Calculated properties

According to r²SCAN, Sc4Fe3Co (space group P4/nmm) has a calculated bandgap energy of 0.00 eV.
According to r²SCAN, Ba4HO (space group Imma) has a formation energy from the elements of -0.94 eV per atom.
At the r²SCAN level, W2MnB4(112) (space group Immm) shows a work function of 4.76 eV.
At the r²SCAN level, SrSO4 (space group I41/a) shows a mass per unit volume of 3.98 g/cc, an energy above the lowest-energy combination of other phases of 37 meV/atom and a cohesive energy per atom of 5.07 eV per atom. When SrSO4 (α, rhombic, Pnma) is measured, the density is 3.96 g/cm³ (293 K).
According to r²SCAN, the (20-21) surface of Ru2B (space group P63/mmc) has a γ_surf of 2.90 J m-2.
According to r2SCAN+D4, Li2HfCl6 (space group R-3) has a shear modulus μ of 10 GPa and a Young's modulus of 24 GPa.
According to r²SCAN, CsZr6Se8 (space group P-3) has a K_0 of 68 GPa.
At the NEVPT2 level, MgV2O6 (space group P-31m) shows a d–d excitation energy to the ³T_2(F) state of nickel(II) of 0.95 eV, a d–d excitation energy to the ³T_1(F) state of nickel(II) of 1.61 eV and a Ni²⁺ ³T_1(P) band position of 3.25 eV.
At the a learned potential, at 300 K with vibrations, on a structure that the potential relaxed and DFT didn't level, La3AsS2 (space group I4/mmm) shows a volume at 300 K from a machine-learned potential including vibrational effects of 26.37 Å³/atom.
According to r2SCAN+rVV10, TeSe (space group P1) has a shear modulus μ of 14 GPa and a Young's modulus of 35 GPa.
According to r²SCAN, PbThI6 (space group P-31c) has a mean atomic volume of 49.4 Å³/atom.
At the the study of doping limits (r2SCAN, against HSE06's band edges) level, BaNiO2 (space group Pnma) shows a p-type doping limit above the VBM of -1.06 eV and an n-type pinning energy below the CBM of 0.93 eV.